Simulation summary

Q: What does MACE-MPA-0 (machine-learned potential) give for Mn3Ni6InGa2 (P-3m1) (+1.2% biaxial strain in the (0001) plane)?
A: The average volume per atom is 13.1 A^3/atom.

Task: estimate the WC result for a sheet of MoSSe.
Answer: mean 2D Young's modulus 119.2 N/m

Q: What does GGA-PBEsol give for monoclinic Si₈C₇Ge (Pm, no. 6) (uniaxial [010] strain of +1.5%)?
A: The average volume per atom is 11.5 A^3/atom.

Q: What does DFT-LDA give for hcp Ni (P6₃/mmc, no. 194)?
A: The near-Fermi-level density of states (DOS, window half-width ≈ 0.2 eV) is 1.970 states/eV per atom, the DOS spin polarization near E_F is -82.20 % and the largest on-site spin moment is 0.642 Bohr magnetons.
In the lab, Ni (fcc, Fm-3m) shows an ordered moment of 0.6 μB (for Ni, 0 K, neutron diffraction).

Task: estimate the SCAN result for orthorhombic NbLuO₄ (Cmmm, no. 65).
Answer: average volume per atom 12.7 A^3/atom

Task: estimate the revPBE result for rhombohedral AsNiO₃ (R-3c, no. 167) (remark: not the ground state).
Answer: magnetization M 0.24 Bohr magnetons per atom

Q: What does GGA-PBEsol give for tetragonal AlScLa₂O₆ (P4/mmm, no. 123) (P = 1.5 GPa)?
A: The harmonic mean of the directional hole effective masses is 0.747 m_0.

Task: estimate the GGA-PBE result for A15 AuV₃ (remark: doubtful: it includes the strain energy of another functional's geometry).
Answer: ΔH_f -0.03 eV/atom